Calculated properties

Task: estimate the HSE06 hybrid DFT result for a selenium-for-oxygen substitution in β-gallium sesquioxide (at the O site with 3 Ga neighbors (average distance 1.91 Å), spin moment 0 μB in the +2 charge state and 1 μB in the +1 charge state) (remark: a lower electronic state was found; one charge is never the lowest (negative U); from an extrapolated curve; such values missed their lab check).
Answer: relaxation energy in charge state +1, from the equilibrium geometry of charge state +2 2.24 eV

Task: estimate the HSE06 hybrid DFT result for the complex formed by a tantalum-for-hafnium substitution and an interstitial hydrogen atom in monoclinic hafnium(IV) oxide (spin-polarized, total moment 1 μB at charge state +1 and 0 μB at charge state 0, not the lowest-energy structure but a metastable one at charge state +1) (remark: one charge is never the lowest (negative U); a lower electronic state was found; such values missed their lab check).
Answer: relaxation energy in charge state +1, from the equilibrium geometry of charge state 0 2.20 eV and relaxation energy in charge state 0, from the equilibrium geometry of charge state +1 3.21 eV

Task: estimate the HSE06 hybrid DFT result for the complex formed by a lithium-for-gallium substitution and a magnesium-for-gallium substitution in gallium mononitride (GaN) (N↑ − N↓ equivalent to 2 μB at q = -1 and 1 μB at q = -2) (remark: the pair isn't bound at some charges; from an extrapolated curve; such values missed their lab check).
Answer: relaxation energy in charge state -1, from the equilibrium geometry of charge state -2 0.56 eV and Huang–Rhys S of the final charge state -1 after a vertical transition at the geometry of charge state -2 13

Q: What does r2SCAN meta-GGA give for a cobalt-for-silicon substitution in 3C-carborundum (N↑ − N↓ equivalent to 4 μB at q = -1 and 3 μB at q = -2) (remark: the spin is unsure; such values missed their lab check)?
A: The relaxation energy in charge state -1, from the equilibrium geometry of charge state -2 is 0.20 eV, the Huang–Rhys S of the final charge state -1 after a vertical transition at the geometry of charge state -2 is 2.3, the effective harmonic phonon energy of the q = -1 potential energy curve in the -1/-2 configuration coordinate diagram is 76 meV, the relaxation energy in charge state -2, from the equilibrium geometry of charge state -1 is 0.20 eV, the Huang–Rhys S of the final charge state -2 after a vertical transition at the geometry of charge state -1 is 2.2 and the effective harmonic phonon energy of the q = -2 potential energy curve in the -1/-2 configuration coordinate diagram is 76 meV.